According to r2SCAN+U, cubic Ni6GeO8 [Fm-3m, #225] has a ρ_calc of 6.31 g/cm3.